First-principles data

r2SCAN run on CaNpP2 in R-3m finished: permittivity at 633 nm (ε1) = 8.4, permittivity at 633 nm (ε2) = 8.9
r2SCAN run on HfCoCu in Cmcm finished: permittivity at 633 nm (ε1) = -0.27, permittivity at 633 nm (ε2) = 24